Ca2ScWO6 (P21/c, no. 14) by r2SCAN+U → magnitude of the Sc quadrupole coupling constant 15.5 MHz, frequency of the uppermost Sc NQR line 3.31 MHz, principal EFG component V_zz at the W site 14.1 ×10²¹ V/m², quadrupole asymmetry parameter for tungsten 0.64
Ba2Pd4GaSn (P-3m1, no. 164) by r2SCAN meta-GGA → magnitude of the Ga quadrupole coupling constant 41.9 MHz, frequency of the uppermost Ga NQR line 21.0 MHz, principal EFG component V_zz at the Sn site 15.2 ×10²¹ V/m², quadrupole asymmetry parameter for tin 0.00